## Mo2BaAs2 (space group I4/mmm)
optB88-vdW results
remark: doubtful: the cell is unstable against strain in DFT
C11: 108.3 GPa
C12: 120.7 GPa
C13: 60.70 GPa
C33: 125.2 GPa
C44: 34.71 GPa

## cubic perovskite ZrBaO3
DFT-LDA results
remark: doubtful
directional harmonic mean hole mass ⟨1/m_h*⟩⁻¹: 1.176 m0

## TiHf2Si6 (space group C222)
PET-OMat-S (machine-learned potential) results
minimum optical phonon frequency ω_min at the Γ point (imaginary modes negative): 87.47 cm⁻¹

## LiInO (space group P4/mmm)
SevenNet-0 (machine-learned potential) results
bulk modulus B: 61 GPa